Simulation summary

r²SCAN+rVV10 run on bare (111)-oriented rhodium surface, surface Rh atom (bonded to 9 Rh, and to Cl and Ti of the adsorbate; 0.1 Å above the adsorbate-free surface's top heavy atom; one of 2 alike) beside the adsorbed product of the step TiCl4 → TiCl3* + Cl*, surface concentration Γ = 1.01 nm⁻² (remark: the product may have lower forms) finished: minimum Rh–Rh bond length = 2.65 Å, Rh-Rh bond length (max) = 2.77 Å, Rh–Cl(ads) bond length = 2.44 Å, Rh–Ti(ads) bond length = 2.87 Å